HSE06 hybrid DFT run on ordered Cd0.5Zn0.5S0.75Te0.25 (R3m), (0001)-plane biaxial strain: -3%, cell clamped out of plane finished: calculated electronic band gap = 0.4 eV
revM06 run on Cs6B2AsP3 (P1) finished: calculated electronic band gap = 3.2 eV